Computed values

[DFT (PBEsol)] Al₃P₂As (space group P3m1, No. 156), under 3 GPa: theoretical Eg^dir = 2.370 eV
[B1WC] Pb3SSeTe (space group P3m1): theoretical Eg^dir = 1.664 eV
[vdW-DF2] K₂HgSiSe₄ (space group I4̄2m, No. 121), +1.2% uniaxial deformation along [001]: theoretical Eg^dir = 1.346 eV
[hybrid DFT (HSE06)] disodium disulfide (space group C2/m, No. 12): theoretical Eg^dir = 2.551 eV